crystal; symmetry; method; remark; largest atomic moment [μB]; magnetisation [T]; size of the spin polarisation at Fermi level [%]
monoclinic Li5GdAg4; C2/m, monoclinic; DFT (r2SCAN); the magnetic order is undecided; 7.25; 0.49; 9